First-principles data

| crystal | symmetry | method | volume per atom [Å³/atom] |
|---|---|---|---|
| K2AgOI | P4/mmm | BLYP | 29.6 |